{"formula": "TiCp(NMe2)3 adsorbed on bare Cu(111)", "case": "associative (non-dissociative) adsorption at 0.67 nm⁻²", "xc": "r2SCAN+rVV10", "length of the shortest adsorbate-to-surface H-Cu bond [angstrom]": 2.18, "largest change in Ti–C bond distance upon adsorption [angstrom]": -0.052, "largest change in Ti–N bond distance upon adsorption [angstrom]": 0.041, "largest change in C–H bond distance upon adsorption [angstrom]": 0.015}